First-principles data

DFT-r2SCAN predicts that LuUIr2 in Fm-3m, No. 225 has a heat of formation of -0.73 eV/atom.

DFT-PBE gives Ag2NiCl4 in Cmmm, No. 65 a heat of formation of -0.53 eV/atom.

DFT-PBE predicts that TiAuB in P-3m1 has a heat of formation of -0.67 eV/atom.

DFT-r2SCAN predicts that V4RuC3 in R-3m, No. 166 has a heat of formation of -0.50 eV/atom.